{"compound": "ordered Sn0.125Ge0.75Si0.125", "space_group": "P3m1, trigonal", "system": "point defect Sb_Sn, sublattice concentration 1/4", "method": "PET-OMAD-S (machine-learned potential)", "ΔE_sub [eV]": 0.29}
{"compound": "Sc2GaN3", "space_group": "P-3m1, trigonal", "system": "point defect Si_Ga, sublattice concentration 1/4", "method": "PBEsol", "ΔE_sub [eV]": -0.69}
{"compound": "Hg2ZnTe3", "space_group": "C2, monoclinic", "system": "point defect Ag_Hg, sublattice concentration 1/8", "method": "LDA", "remark": "doubtful: it includes the strain energy of another functional's geometry", "ΔE_sub [eV]": 0.28}
{"compound": "Al2GaN3", "space_group": "P3m1, trigonal", "system": "point defect Mg_Al (site 1 of 4), sublattice concentration 1/16", "method": "r2SCAN+rVV10", "remark": "doubtful: it includes the strain energy of another functional's geometry", "ΔE_sub [eV]": 3.45}
{"compound": "ordered WSe0.5Te1.5", "space_group": "P3m1, trigonal", "system": "point defect I_Te (site 3 of 3), sublattice concentration 1/12", "method": "r²SCAN", "remark": "doubtful: it includes the strain energy of another functional's geometry", "ΔE_sub [eV]": 1.20}
{"compound": "C15 NbCr2", "space_group": "Fd-3m, cubic", "system": "point defect Ti_Cr, sublattice concentration 1/16", "method": "r2SCAN+rVV10", "ΔE_sub [eV]": -0.30}
{"compound": "NbMoSSe3", "space_group": "P3m1", "system": "Cl substituting for S (next to 3 Nb), 1 in 6", "method": "PBE+D3(BJ)", "ΔE_sub [eV]": -0.57}
{"compound": "NaLiNb2O6", "space_group": "R3, rhombohedral", "system": "point defect F_O (3-fold site), sublattice concentration 1/24", "method": "PBEsol", "remark": "doubtful", "ΔE_sub [eV]": 0.01}
{"compound": "Si2CGe", "space_group": "P3m1, trigonal", "system": "point defect B_C (site 2 of 2), sublattice concentration 1/8", "method": "LDA", "remark": "doubtful: it includes the strain energy of another functional's geometry", "ΔE_sub [eV]": -1.17}
{"compound": "PdNiZn2", "space_group": "Pmmm, orthorhombic", "system": "point defect Au_Pd, sublattice concentration 1/8", "method": "PBEsol", "remark": "doubtful: it includes the strain energy of another functional's geometry", "ΔE_sub [eV]": 0.76}
{"compound": "MgAl3", "space_group": "Cmmm", "system": "Ga substituting for Mg, 1 in 8", "method": "PET-OMAD-S (machine-learned potential)", "ΔE_sub [eV]": -0.04}
{"compound": "ordered Zr0.5Hf0.5Si", "space_group": "P2_1/m, monoclinic", "system": "point defect Ga_Si (next to 3 Hf, 2 Si and 4 Zr), sublattice concentration 1/16", "method": "MACE-MPA-0 (machine-learned potential)", "ΔE_sub [eV]": 0.54}